Computed values

| compound | symmetry | system | method | density of states within about 0.4 eV of the Fermi level [states/eV per atom] |
|---|---|---|---|---|
| La8Ge3AsTe4 | R-3m | neutral Te vacancy (site 2 of 2), 32-atom cell | PBEsol | 0.413 |